DFT results

According to r2SCAN+U, HfTi3O5 in C2/m has a volume of 12 Å³/atom.